| Compound | Case | Method | Remark | ¹⁷O QCC (C_Q) [MHz] |
|---|---|---|---|---|
| amorphous InGaZnO4 generated with a cooling rate of 3 K/ps | O atom (bonded to 1 In, 1 Ga and 1 Zn at 1.89 to 2.16 Å), quenched sample no. 8, free of defects | HSE06 on r2SCAN geometries | such values missed their lab check; a learned potential made the glass; the sign means little, as η is near 1 | 4.30 |